Simulation summary

[PBEsol (partly with r²SCAN force constants) + T-matrix and Boltzmann transport] β-silicon carbide, boron-for-carbon substitution, charge -1, no free-carrier scattering, 1e20 defects/cm³ (remark: the same calculation in r2SCAN missed its lab check on dopants that give free carriers; the defect's scattering is probably a little low; the change in the bonds probably reaches beyond the atoms calculated): reduction in lattice thermal conductivity at 300 K = 12 %, defect-induced thermal resistivity at 300 K = 0.27 m K/kW